DFT results

Task: estimate the DFT-HSE06 result for Ba$_{6}$Gd$_{2}$W$_{3}$O$_{18}$ (space group R$\bar{3}$, rhombohedral) (temperature: 300).
Answer: share of the heat-carrying phonons' scattering that is by four-phonon collisions at 300 K by the Boltzmann equation in HSE06 21.4 % and free path beyond which half of the heat is carried at 300 K by the Boltzmann equation in HSE06 1.7 nm